Simulation summary

* a-InGaZnO$_{4}$ (cooling rate 270 K/ps), O atom (bonded to 3 Ga at 1.84 to 1.96 Å), sample 3, generated by quenching, no defect introduced: DFT (r2SCAN) (remark: such values missed their lab check; a learned potential made the glass) ¹⁷O QCC (C_Q) 6.61 MHz, EFG asymmetry parameter η 0.26